Calculated properties

r2SCAN predicts that an O atom (bonded to 2 In, 1 Ga and 1 Zn; 3.89 Å from the defect) at an O vacancy (charge 0; the missing O was bonded to 2 In and 2 Zn; nearest metals In at 2.0 Å, In at 2.2 Å, Zn at 2.6 Å, Zn at 3.1 Å and In at 3.7 Å) in amorphous oxide with a metal composition of In:Ga:Zn = 2:1:2 (remark: not checked against measurements; a learned potential made the glass; it may ionize in a larger cell; with the core hole its sign may differ) has an initial-state O 1s core-level binding energy shift relative to the O average in the defect-free film of 0.06 eV and a change in the atom's initial-state O 1s binding energy on introducing the defect of -0.18 eV.
rev-vdW-DF2 gives the reaction Ru(acac)2* → Ru(acac)* + acac* on Ru/Si-terminated CsCl-type RuSi(110) (acac: acetylacetonate) (remark: this method puts whole depositions too far uphill) a surface reaction energy ΔE, each adsorbate in its own cell of 0.38 eV.
HISS gives the point defect Ga_Si in quartz (SiO2) (P3_221) (net spin 1 μB at charge 0 and 0 μB at charge -1) (remark: this method missed its lab check) a (0/-1) acceptor level above the valence band of 2.03 eV and a (0/-1) acceptor level below the conduction band of 6.95 eV.
rev-vdW-DF2 predicts that Ru(EtCp)(dmpd) adsorbed on Ru(0001) precovered with 0.6 dmpd per nm² (1.59 nm² cell, dmpd: 2,4-dimethylpentadienyl) has a net QTAIM charge on the adsorbate of 0.04 e, an adsorption-induced work function shift Δφ of -1.02 eV and an ω_max of the adsorbate (harmonic) of 3146 cm^-1.
B2GP-PLYP-D3(BJ)//ωB97X-D3(BJ) predicts that the gas-phase dissociation iPrNH2 → NHiPr + H (parent molecule: isopropylamine) (remark: not checked against measurements) has a bond dissociation energy at 0 K of 4.16 eV.
r2SCAN-D4//ωB97X-D3(BJ) gives fragmentation of the vapor-phase SnH2(py) complex on electron capture into a SnH2⁻ ion and a pyridine molecule (py: pyridine) (remark: not checked against measurements) a thermodynamic threshold energy at 0 K of -0.34 eV.
harmonic transition-state theory on RPBE//rev-vdW-DF2 gives the reaction O2* → 2 O* on Al-terminated RuAl(100) precovered with 16.7 O per nm² (1.07 nm² cell) (remark: the surface itself rearranges; the layer rearranges into a lower form than its reference; it may split as it lands; the layer has a lower arrangement that the search missed; the barrier may be too high, as the path starts above the reactants' lowest state; counts from the reactant's rearranged layer; the top may be too high, as its layer is in a higher form than the reactant's; no saddle was found on the path) a lg(k_fwd/s⁻¹) at 200 °C of 10.8, a lg(k_fwd/s⁻¹) at 300 °C of 11.3 and a lg(k_fwd/s⁻¹) at 400 °C of 11.6.
optB88-vdW on rev-vdW-DF2 geometries predicts that an ordered monolayer of the carboxylic acid C7H6O2 (R-COOH → RCOO* + H*, R = phenyl, H* on a surface anion) on bare anatase TiO2(101) slab (5.17 molecules per nm², 2 per cell) (remark: not checked against measurements; protons moved, so the layer isn't quite the equation's product) has a monolayer formation energy per molecule from the uncoated substrate and the vapor (negative values favorable) of -1.59 eV.
r2SCAN predicts that a Ga atom (bonded to 4 O; 3.69 Å from the defect) at interstitial H (charge -1; as H on metal; nearest metals Ga at 1.6 Å, Ga at 2.1 Å, Ga at 2.8 Å, Ga at 2.8 Å and Ga at 3.5 Å) in amorphous-phase Ga2O3 (remark: not checked against measurements; a learned potential made the glass; usually not the lowest form at this charge; without the cell's charged background, about 0.2 eV higher per unit of positive charge; with the core hole its sign may differ) has an initial-state Ga 1s core-level binding energy shift relative to the Ga average in the defect-free film of -0.10 eV and a change in the atom's initial-state Ga 1s binding energy on introducing the defect of 0.21 eV.
r2SCAN predicts that an O atom (bonded to 2 In and 2 Zn; 3.11 Å from the defect) at an O vacancy holding one H (charge +1; as H on metal; the missing O was bonded to 3 In and 1 Zn; nearest metals Zn at 1.9 Å, In at 2.2 Å, In at 2.6 Å, In at 2.7 Å and Zn at 2.7 Å) in In-Zn-O in the amorphous phase (In:Zn at. ratio 1:1) (remark: such values missed their lab check; a learned potential made the glass) has a C_Q(¹⁷O) of -1.80 MHz and a quadrupole asymmetry parameter η of 0.66.
r2SCAN ΔSCF gives an O atom (neighbours Ga at 1.87 Å (which has 4 O), Zn at 1.90 Å (4 O), Zn at 1.96 Å (4 O), Zn at 1.98 Å (4 O)) in amorphous oxide with a metal composition of In:Ga:Zn = 1:3:2 (defect-free, quenched sample 1) (remark: not checked against measurements; a learned potential made the glass) an O 1s core-level binding energy shift relative to the O average in the defect-free film of 0.05 eV.
r2SCAN+rVV10 gives the reaction Ru(tmm)(CO)3 → Ru(tmm)(CO)2* + CO (Ru(tmm)(CO)3 = tricarbonyl(trimethylenemethane)ruthenium) at a full inhibitor layer of (dimethylamino)trimethylsilane (bound by SiMe3(NMe2) + H* → SiC3H9* + C2H7N; 2.5 per nm²) on amorphous Si2N2O slab bearing NH2 (1.7 nm⁻²), OH (3.4 nm⁻²) and NH (3.4 nm⁻²) (1.18 nm² cell) (remark: not checked against measurements; a spectator ligand has slipped on or left its metal; from a constrained structure, not a true saddle; its edge-sharing tetrahedra may be unusually reactive; one patch of a glass that a learned potential made; the slab has a lower form) an ETS − E(separated reactants) of 2.32 eV, an activation barrier relative to the adsorbed state of 2.81 eV and a ΔE‡ shift of the TS level by the inhibitor (inhibited − uninhibited, best site on each) of 1.37 eV.
RPBE//rev-vdW-DF2 gives dissociation of adsorbed cyclo[CH2CH2CH2CH2CHCH] into cyclo[CH2CH2CH2CHCHCH]* and H* on Mo(110) (remark: not checked against measurements) a surface reaction energy ΔE, each adsorbate in its own cell of -0.31 eV.
LC-ωPBE-D3(BJ)/SMD//B3LYP-D4 gives the aqueous cleavage of the Si-Ge bond of SiH2(OH)-Ge(SiH3)3 (a cluster model of SiGe) by water (3 further explicit waters, in pure water, associative path) (remark: this method missed its lab check; the vibrations don't confirm a saddle) a G(TS1) − G(separated reactants) for Si–O formation at 25 °C of 52.0 kJ mol⁻¹.
HISS gives a regular Hf-O bond near the interface of amorphous HfO2 on amorphous In2O3 (2.0 Å into the amorphous HfO2 from interface 1, total charge 0, reaction: Hf-O + H2 → Hf-H + H-O) (remark: one path at one site in one model; may include a change elsewhere in the stack; not checked against measurements) an energy change from the isolated neutral site and gaseous H2 to the initial state of 0.53 eV, a TS energy referenced to the separated reactants, neutral site and gas-phase H2 of 1.48 eV and a relative energy of the final state (zero: separated neutral site and H2 gas molecule) of 0.87 eV.
PBE0-D3(BJ)//ωB97X-D3(BJ) gives gaseous GaH3(thf) (name: trihydrido(tetrahydrofuran)gallium) (remark: not checked against measurements; the ion is at best metastable; a dipole-bound anion wouldn't show in this basis) an adiabatic electron affinity for forming the anion as weakly bound fragments of -0.04 eV.
r2SCAN with semicore states predicts that an In atom (bonded to 7 O at 2.06 to 2.45 Å) in amorphous oxide with a metal composition of In:Ga:Zn = 3:1:2 (defect-free, quenched sample 1) (remark: such values missed their lab check, which had only other elements; a learned potential made the glass) has an indium-115 quadrupolar coupling C_Q of -310 MHz.
PBEsol on r2SCAN+rVV10 geometries predicts that a free-standing (001) film of 6 cation layers cut from polar orthorhombic (Pca21) Hf0.5Zr0.5O2 (polar axis c, Hf and Zr in alternate planes, with 1 × (NH2⁻ added on the positive face and H⁺ added on the negative face) per 26 Å² cell) (remark: not checked against measurements) has a specific surface energy (mean of both faces, relative to the crystal and free NH3 at 0 K) of 1.4 J/m², an E_form from bulk monoclinic P21/c and free molecular NH3 at 0 K of 430.8 meV per cation and an E(parent bulk) − E(monoclinic P21/c bulk) of 55.8 meV per cation.
PBEsol predicts that Ru on Al's site in a stack of amorphous Al2O3 between Ru(0001) electrodes (2.0 Å from the electrode's outer plane at interface 1, at a site bonded to 3 O + 2 Ru, 10.5×10¹³ per cm²) (remark: one site in one model) has a change in the electrode's Bader electron count caused by the defect of -0.74 and a charge state of the Ru atom by Bader charge partitioning of 0.64 e.
r2SCAN+rVV10 gives one Kr atom in fluorinated silicate glass (SiOF) containing 7 at.% F (Si36F8O68 cell) (at one cell's lowest site, centred 3.35 Å from the nearest atom of the undisturbed glass, closest contact Kr to F 3.39 Å, at rest) (remark: the glass is a bond-switching model) a net atomic charge on Kr (Bader) of 0.01 e, a greatest distance moved by any atom of the glass of 0.12 angstrom and a glass strain energy of 0.01 eV.
scalar-relativistic MP2 gives an isolated system of one neutral carbon atom and one neutral cobalt atom (lowest electronic state found, relative to the separate atoms) (remark: not checked against measurements) a pair interaction energy at an interatomic distance of 0.35 Å of 918.0 eV, a pair interaction energy at an interatomic distance of 0.4 Å of 656.6 eV, a pair interaction energy at an interatomic distance of 0.45 Å of 475.7 eV, a pair interaction energy at an interatomic distance of 0.5 Å of 344.5 eV, a pair interaction energy at an interatomic distance of 0.6 Å of 177.1 eV and a pair interaction energy at an interatomic distance of 0.7 Å of 90.16 eV.
HSE06 on r2SCAN geometries predicts that an O atom (bonded to 3 In and 1 Ga at 1.94 to 2.24 Å) in a-InGaZnO4 (cooling rate 3 K/ps) (defect-free, quenched sample 4) (remark: such values missed their lab check; a learned potential made the glass) has a C_Q(¹⁷O) of 1.39 MHz.
PBEsol gives the band of the symmetric Si-H stretch of SiH3 bonded to Si (one mode per cell) at the reacting site after the step SiH4(g) → SiH3* + H* (at the two atoms of one dimer (bare Si and bare Si)) on clean Si0.5Ge0.5(001)-2×1 (2.5 nm² cell) (remark: not checked against measurements; the product may have lower forms; rough, from few k-points) a sum of the two in-plane components of the infrared intensity per cell of 56 km/mol.
HSE06//r2SCAN+rVV10 gives GaN(0001), with OH on three in four of the top Ga atoms and H2O on the rest, after replacing 5.7 OH per nm² by Cl (1.05 nm² cell) (remark: a rebuilt layer, which a real surface needn't reach; the polar slab has an unscreened field; the starting surface has a lower form) a valence band edge of the top half of the slab, referenced to the vacuum level of -7.69 eV and a conduction band edge of the slab's upper half on the absolute (vacuum) scale of -3.73 eV.
r2SCAN+rVV10 predicts that the etch step *NiF + *F → NiF2(g) (the Ni is an adatom, and takes F from the terrace) on NiAl(110) with 4.3 F per nm² on its terrace (0.92 nm² cell) (remark: the open-shell product is less sure) has a ZPE correction to the reaction energy toward the non-interacting products of -0.04 eV.
r2SCAN on HSE06 geometries predicts that the point defect As_Si in beta-Si3N4 (charge -2, spin 1/2, about C1 symmetry, nucleus: Si with 4 N at 1.70 to 1.76 Å, 2.91 Å from the atom with the most spin) (remark: this charge is never the stable one) has a local spin population from Voronoi analysis of 0.013 electrons.
ωB97M-V/SMD//B3LYP-D4 predicts that the aqueous cleavage of the Ge-O bond of Ge(OH)2F-OGe(OH)3 (a cluster model of GeO2) by H3PO4 (3 further explicit waters, etchant at 1 mol/L, associative path) (remark: this method missed its lab check) has a Δ‡G at 25 °C (greatest increase from the reactants or any preceding local minimum) of 44.4 kJ mol⁻¹, a per-bond log10 TST rate (rate in s⁻¹) for 1 M etchant at T = 25 °C of 5.0 and a common logarithm of the per-bond second-order rate constant k2 in L mol⁻¹ s⁻¹ (Eyring theory, 25 °C, infinite dilution) of 6.7.
HSE06 ΔSCF on r2SCAN geometries predicts that an In atom (with a share of the trapped electrons; neighbours O at 2.06, 2.13, 2.23 and 2.27 Å; nearest metal In at 2.71 Å; 2.03 Å from the defect) at an O vacancy holding one H (charge -1; as H on metal; the missing O was bonded to 2 In and 1 Ga; nearest metals In at 2.0 Å, In at 2.0 Å, In at 3.4 Å, In at 3.4 Å and In at 3.5 Å) in In-Ga-O in the amorphous phase (In:Ga at. ratio 3:1) (remark: not checked against measurements; a learned potential made the glass; metals trap two of the electrons, and in HSE06 such forms are almost never as stable as charge +1; without the cell's charged background, about 0.2 eV higher per unit of positive charge) has an In 3d core-level binding energy shift relative to the In average in the defect-free film of -0.27 eV.
HSE06 ΔSCF on r2SCAN geometries gives a F_i-Ge_Si pair in diamond cubic Si (Fd-3m) (charge +1, atom: Ge with 4 Si at 2.36 to 2.40 Å, part of the defect) (remark: such values missed their lab check; one k-point can split like atoms by about 0.3 eV) a Ge 2p core-level binding energy shift relative to substitutional Ge on the Si site in charge state 0 of 0.37 eV.
HSE06 (partly with r2SCAN force constants) + T-matrix and Boltzmann transport gives the point defect Ru_B in zinc blende BP (charge +1, no free-carrier scattering, 1e20 defects/cm³) (remark: the same calculation in r2SCAN missed its lab check on dopants that give free carriers; from a small supercell, whose images affect the defect strongly) a mean phonon relaxation rate due to defect scattering at 1.5 THz of 0.41 ns⁻¹, a mean phonon relaxation rate due to defect scattering at 2 THz of 1.7 ns⁻¹, a mean phonon relaxation rate due to defect scattering at 3 THz of 30 ns⁻¹, a mean phonon relaxation rate due to defect scattering at 4 THz of 640 ns⁻¹, a mean phonon relaxation rate due to defect scattering at 6 THz of 57 ns⁻¹ and a mean phonon relaxation rate due to defect scattering at 8 THz of 110 ns⁻¹.
r2SCAN-D4//ωB97X-D3(BJ) predicts that the gas-phase dissociative ionization e⁻ + SbEt3 → SbEt2⁺ + C2H5 + 2 e⁻ (remark: not checked against measurements) has a thermodynamic threshold energy at 0 K of 9.40 eV.
r2SCAN predicts that a single interstitial Cu atom in a-TaC (relaxed from the largest voids, mean over sites) (remark: not checked against measurements; a learned potential made the glass; the glass settled further at some sites) has a heat of solution relative to bulk Cu of -0.03 eV.